DFT results

HfSiO4 (I41/amd), temperature: 300, mass of: Hf, mass: 18.0; Boltzmann equation in r²SCAN, with Hf's mass set to 18; share of the lattice thermal conductivity that is tunnelling between modes at 300 K by the Boltzmann equation in r2SCAN, with one element's mass changed: 2.34 %; share of the heat-carrying phonons' scattering that is by four-phonon collisions at 300 K by the Boltzmann equation in r2SCAN, with one element's mass changed: 3.6 %; free path beyond which half of the heat is carried at 300 K by the Boltzmann equation in r2SCAN, with one element's mass changed: 67.3 nm; lattice thermal conductivity along a at 300 K by the Boltzmann equation in r2SCAN, with one element's mass changed: 31.13 W/(m K); lattice thermal conductivity along b at 300 K by the Boltzmann equation in r2SCAN, with one element's mass changed: 31.13 W/(m K); lattice thermal conductivity along c at 300 K by the Boltzmann equation in r2SCAN, with one element's mass changed: 35.69 W/(m K)
LiLaAlSbO6 (P312), temperature: 300, grain: 20, mass of: Li, mass: 1.0; Boltzmann equation in r²SCAN, with Li's mass set to 1; share of the lattice thermal conductivity that is tunnelling between modes at 300 K by the Boltzmann equation in r2SCAN, with one element's mass changed: 6.21 %; share of the heat-carrying phonons' scattering that is by four-phonon collisions at 300 K by the Boltzmann equation in r2SCAN, with one element's mass changed: 6.4 %; free path beyond which half of the heat is carried at 300 K by the Boltzmann equation in r2SCAN, with one element's mass changed: 12.8 nm; lattice thermal conductivity along a at 300 K by the Boltzmann equation in r2SCAN, with one element's mass changed: 4.73 W/(m K); lattice thermal conductivity along b at 300 K by the Boltzmann equation in r2SCAN, with one element's mass changed: 4.73 W/(m K); lattice thermal conductivity along c at 300 K by the Boltzmann equation in r2SCAN, with one element's mass changed: 5.16 W/(m K)
BePo (P63mc), temperature: 300, mass of: Po, mass: 127.6; Boltzmann equation in r²SCAN, with Po's mass set to 127.6; share of the lattice thermal conductivity that is tunnelling between modes at 300 K by the Boltzmann equation in r2SCAN, with one element's mass changed: 0.03 %; share of the heat-carrying phonons' scattering that is by four-phonon collisions at 300 K by the Boltzmann equation in r2SCAN, with one element's mass changed: 28.7 %; free path beyond which half of the heat is carried at 300 K by the Boltzmann equation in r2SCAN, with one element's mass changed: 237.7 nm; lattice thermal conductivity along a at 300 K by the Boltzmann equation in r2SCAN, with one element's mass changed: 73.58 W/(m K); lattice thermal conductivity along b at 300 K by the Boltzmann equation in r2SCAN, with one element's mass changed: 73.58 W/(m K); lattice thermal conductivity along c at 300 K by the Boltzmann equation in r2SCAN, with one element's mass changed: 73.20 W/(m K)
BeGeN2 (P-4m2), temperature: 300, mass of: Be, mass: 72.6; Boltzmann equation in r²SCAN+rVV10, with Be's mass set to 72.6; share of the lattice thermal conductivity that is tunnelling between modes at 300 K by the Boltzmann equation in r2SCAN, with one element's mass changed: 0.00 %; share of the heat-carrying phonons' scattering that is by four-phonon collisions at 300 K by the Boltzmann equation in r2SCAN, with one element's mass changed: 2.0 %; free path beyond which half of the heat is carried at 300 K by the Boltzmann equation in r2SCAN, with one element's mass changed: 155.9 nm; lattice thermal conductivity along a at 300 K by the Boltzmann equation in r2SCAN, with one element's mass changed: 81.97 W/(m K); lattice thermal conductivity along b at 300 K by the Boltzmann equation in r2SCAN, with one element's mass changed: 81.97 W/(m K); lattice thermal conductivity along c at 300 K by the Boltzmann equation in r2SCAN, with one element's mass changed: 59.61 W/(m K)
BeGaAlO4 (Pnma), temperature: 300, mass of: Ga, mass: 27.0; Boltzmann equation in r²SCAN, with Ga's mass set to 27; share of the lattice thermal conductivity that is tunnelling between modes at 300 K by the Boltzmann equation in r2SCAN, with one element's mass changed: 3.48 %; share of the heat-carrying phonons' scattering that is by four-phonon collisions at 300 K by the Boltzmann equation in r2SCAN, with one element's mass changed: 3.0 %; free path beyond which half of the heat is carried at 300 K by the Boltzmann equation in r2SCAN, with one element's mass changed: 41.1 nm; lattice thermal conductivity along a at 300 K by the Boltzmann equation in r2SCAN, with one element's mass changed: 14.63 W/(m K); lattice thermal conductivity along b at 300 K by the Boltzmann equation in r2SCAN, with one element's mass changed: 26.46 W/(m K); lattice thermal conductivity along c at 300 K by the Boltzmann equation in r2SCAN, with one element's mass changed: 28.07 W/(m K)
HgAs2 (Pna21), temperature: 300, mass of: Hg, mass: 112.4; Boltzmann equation in r²SCAN, with Hg's mass set to 112.4; share of the lattice thermal conductivity that is tunnelling between modes at 300 K by the Boltzmann equation in r2SCAN, with one element's mass changed: 9.73 %; share of the heat-carrying phonons' scattering that is by four-phonon collisions at 300 K by the Boltzmann equation in r2SCAN, with one element's mass changed: 21.6 %; free path beyond which half of the heat is carried at 300 K by the Boltzmann equation in r2SCAN, with one element's mass changed: 53.3 nm; lattice thermal conductivity along a at 300 K by the Boltzmann equation in r2SCAN, with one element's mass changed: 1.11 W/(m K); lattice thermal conductivity along b at 300 K by the Boltzmann equation in r2SCAN, with one element's mass changed: 0.76 W/(m K); lattice thermal conductivity along c at 300 K by the Boltzmann equation in r2SCAN, with one element's mass changed: 1.11 W/(m K)
ZnBeSe2 (I-42d), temperature: 300, mass of: Be, mass: 65.4; Boltzmann equation in r²SCAN+rVV10, with Be's mass set to 65.4; share of the lattice thermal conductivity that is tunnelling between modes at 300 K by the Boltzmann equation in r2SCAN, with one element's mass changed: 1.32 %; share of the heat-carrying phonons' scattering that is by four-phonon collisions at 300 K by the Boltzmann equation in r2SCAN, with one element's mass changed: 10.2 %; free path beyond which half of the heat is carried at 300 K by the Boltzmann equation in r2SCAN, with one element's mass changed: 127.0 nm; lattice thermal conductivity along a at 300 K by the Boltzmann equation in r2SCAN, with one element's mass changed: 19.36 W/(m K); lattice thermal conductivity along b at 300 K by the Boltzmann equation in r2SCAN, with one element's mass changed: 19.36 W/(m K); lattice thermal conductivity along c at 300 K by the Boltzmann equation in r2SCAN, with one element's mass changed: 17.96 W/(m K)
Sr2PrY2As4Br (R-3m), temperature: 300, mass of: Sr, mass: 40.0; Boltzmann equation in r²SCAN+rVV10, with Sr's mass set to 40; share of the lattice thermal conductivity that is tunnelling between modes at 300 K by the Boltzmann equation in r2SCAN, with one element's mass changed: 2.99 %; share of the heat-carrying phonons' scattering that is by four-phonon collisions at 300 K by the Boltzmann equation in r2SCAN, with one element's mass changed: 12.9 %; free path beyond which half of the heat is carried at 300 K by the Boltzmann equation in r2SCAN, with one element's mass changed: 20.6 nm; lattice thermal conductivity along a at 300 K by the Boltzmann equation in r2SCAN, with one element's mass changed: 5.34 W/(m K); lattice thermal conductivity along b at 300 K by the Boltzmann equation in r2SCAN, with one element's mass changed: 5.34 W/(m K); lattice thermal conductivity along c at 300 K by the Boltzmann equation in r2SCAN, with one element's mass changed: 2.18 W/(m K)
Pt3IrS8 (P2/m), temperature: 300, mass of: S, mass: 79.0; Boltzmann equation in r²SCAN, with S's mass set to 79; share of the lattice thermal conductivity that is tunnelling between modes at 300 K by the Boltzmann equation in r2SCAN, with one element's mass changed: 0.73 %; share of the heat-carrying phonons' scattering that is by four-phonon collisions at 300 K by the Boltzmann equation in r2SCAN, with one element's mass changed: 4.9 %; free path beyond which half of the heat is carried at 300 K by the Boltzmann equation in r2SCAN, with one element's mass changed: 107.7 nm; lattice thermal conductivity along a at 300 K by the Boltzmann equation in r2SCAN, with one element's mass changed: 17.29 W/(m K); lattice thermal conductivity along b at 300 K by the Boltzmann equation in r2SCAN, with one element's mass changed: 49.08 W/(m K); lattice thermal conductivity along c at 300 K by the Boltzmann equation in r2SCAN, with one element's mass changed: 4.68 W/(m K)
Be3SiAs2Te2 (P-4m2), temperature: 300, mass of: Si, mass: 72.6; Boltzmann equation in r²SCAN+rVV10, with Si's mass set to 72.6; share of the lattice thermal conductivity that is tunnelling between modes at 300 K by the Boltzmann equation in r2SCAN, with one element's mass changed: 0.08 %; share of the heat-carrying phonons' scattering that is by four-phonon collisions at 300 K by the Boltzmann equation in r2SCAN, with one element's mass changed: 8.4 %; free path beyond which half of the heat is carried at 300 K by the Boltzmann equation in r2SCAN, with one element's mass changed: 147.9 nm; lattice thermal conductivity along a at 300 K by the Boltzmann equation in r2SCAN, with one element's mass changed: 63.58 W/(m K); lattice thermal conductivity along b at 300 K by the Boltzmann equation in r2SCAN, with one element's mass changed: 63.58 W/(m K); lattice thermal conductivity along c at 300 K by the Boltzmann equation in r2SCAN, with one element's mass changed: 37.94 W/(m K)
MgZn3S4 (P-43m), temperature: 300, mass of: Mg, mass: 9.0; Boltzmann equation in r²SCAN, with Mg's mass set to 9; share of the lattice thermal conductivity that is tunnelling between modes at 300 K by the Boltzmann equation in r2SCAN, with one element's mass changed: 1.20 %; share of the heat-carrying phonons' scattering that is by four-phonon collisions at 300 K by the Boltzmann equation in r2SCAN, with one element's mass changed: 10.8 %; free path beyond which half of the heat is carried at 300 K by the Boltzmann equation in r2SCAN, with one element's mass changed: 279.0 nm; lattice thermal conductivity along a at 300 K by the Boltzmann equation in r2SCAN, with one element's mass changed: 17.20 W/(m K); lattice thermal conductivity along b at 300 K by the Boltzmann equation in r2SCAN, with one element's mass changed: 17.20 W/(m K); lattice thermal conductivity along c at 300 K by the Boltzmann equation in r2SCAN, with one element's mass changed: 17.20 W/(m K)
chalcopyrite CdSnP2 (I-42d), temperature: 300, mass of: Cd, mass: 65.4; Boltzmann equation in r²SCAN+rVV10, with Cd's mass set to 65.4; share of the lattice thermal conductivity that is tunnelling between modes at 300 K by the Boltzmann equation in r2SCAN, with one element's mass changed: 0.71 %; share of the heat-carrying phonons' scattering that is by four-phonon collisions at 300 K by the Boltzmann equation in r2SCAN, with one element's mass changed: 21.5 %; free path beyond which half of the heat is carried at 300 K by the Boltzmann equation in r2SCAN, with one element's mass changed: 335.7 nm; lattice thermal conductivity along a at 300 K by the Boltzmann equation in r2SCAN, with one element's mass changed: 23.03 W/(m K); lattice thermal conductivity along b at 300 K by the Boltzmann equation in r2SCAN, with one element's mass changed: 23.03 W/(m K); lattice thermal conductivity along c at 300 K by the Boltzmann equation in r2SCAN, with one element's mass changed: 24.71 W/(m K)
ScIn2Ga3O9 (P63cm), temperature: 300, mass of: Sc, mass: 114.8; Boltzmann equation in r²SCAN, with Sc's mass set to 114.8; share of the lattice thermal conductivity that is tunnelling between modes at 300 K by the Boltzmann equation in r2SCAN, with one element's mass changed: 6.14 %; share of the heat-carrying phonons' scattering that is by four-phonon collisions at 300 K by the Boltzmann equation in r2SCAN, with one element's mass changed: 5.3 %; free path beyond which half of the heat is carried at 300 K by the Boltzmann equation in r2SCAN, with one element's mass changed: 76.8 nm; lattice thermal conductivity along a at 300 K by the Boltzmann equation in r2SCAN, with one element's mass changed: 12.29 W/(m K); lattice thermal conductivity along b at 300 K by the Boltzmann equation in r2SCAN, with one element's mass changed: 12.29 W/(m K); lattice thermal conductivity along c at 300 K by the Boltzmann equation in r2SCAN, with one element's mass changed: 12.74 W/(m K)
Tl4HgZn5Te8 (C2), temperature: 300, mass of: Hg, mass: 65.4; Boltzmann equation in r²SCAN, with Hg's mass set to 65.4; share of the lattice thermal conductivity that is tunnelling between modes at 300 K by the Boltzmann equation in r2SCAN, with one element's mass changed: 37.97 %; share of the heat-carrying phonons' scattering that is by four-phonon collisions at 300 K by the Boltzmann equation in r2SCAN, with one element's mass changed: 19.1 %; free path beyond which half of the heat is carried at 300 K by the Boltzmann equation in r2SCAN, with one element's mass changed: 28.4 nm; lattice thermal conductivity along a at 300 K by the Boltzmann equation in r2SCAN, with one element's mass changed: 0.38 W/(m K); lattice thermal conductivity along b at 300 K by the Boltzmann equation in r2SCAN, with one element's mass changed: 0.37 W/(m K); lattice thermal conductivity along c at 300 K by the Boltzmann equation in r2SCAN, with one element's mass changed: 0.47 W/(m K)
SnGeO4 (Cmmm), temperature: 300, grain: 20, mass of: Ge, mass: 118.7; Boltzmann equation in r²SCAN, with Ge's mass set to 118.7; share of the lattice thermal conductivity that is tunnelling between modes at 300 K by the Boltzmann equation in r2SCAN, with one element's mass changed: 0.76 %; share of the heat-carrying phonons' scattering that is by four-phonon collisions at 300 K by the Boltzmann equation in r2SCAN, with one element's mass changed: 3.4 %; free path beyond which half of the heat is carried at 300 K by the Boltzmann equation in r2SCAN, with one element's mass changed: 65.4 nm; lattice thermal conductivity along a at 300 K by the Boltzmann equation in r2SCAN, with one element's mass changed: 31.27 W/(m K); lattice thermal conductivity along b at 300 K by the Boltzmann equation in r2SCAN, with one element's mass changed: 26.85 W/(m K); lattice thermal conductivity along c at 300 K by the Boltzmann equation in r2SCAN, with one element's mass changed: 35.72 W/(m K)
BeSeO4 (I-4), temperature: 300, mass of: Se, mass: 16.0; Boltzmann equation in r²SCAN+rVV10, with Se's mass set to 16; share of the lattice thermal conductivity that is tunnelling between modes at 300 K by the Boltzmann equation in r2SCAN, with one element's mass changed: 0.80 %; share of the heat-carrying phonons' scattering that is by four-phonon collisions at 300 K by the Boltzmann equation in r2SCAN, with one element's mass changed: 16.6 %; free path beyond which half of the heat is carried at 300 K by the Boltzmann equation in r2SCAN, with one element's mass changed: 25.6 nm; lattice thermal conductivity along a at 300 K by the Boltzmann equation in r2SCAN, with one element's mass changed: 19.33 W/(m K); lattice thermal conductivity along b at 300 K by the Boltzmann equation in r2SCAN, with one element's mass changed: 19.33 W/(m K); lattice thermal conductivity along c at 300 K by the Boltzmann equation in r2SCAN, with one element's mass changed: 17.53 W/(m K)